formula & system & theory & remark & mean cation Bader charge in cation plane 13 [e] & mean cation Bader charge in cation plane 14 [e] & mean cation Bader charge in cation plane 15 [e] & mean cation Bader charge in cation plane 16 [e] \\
\hline
tetragonal P4mm PbZr0.5Ti0.5O3(001) slab between two TiN(001) contacts held at the same potential & 16 cation planes thick, ending in (Zr,Ti)O2 below and PbO above, ordered alloy, rock-salt TiN strained to fit the film, abrupt single-domain model, polarized away from the top interface, planes counted from the interface that the polarization points away from & r2SCAN+rVV10 & not checked against measurements; the electrode is strained by up to 5.5% & 1.39 & 2.43 & 1.38 & 2.17 \\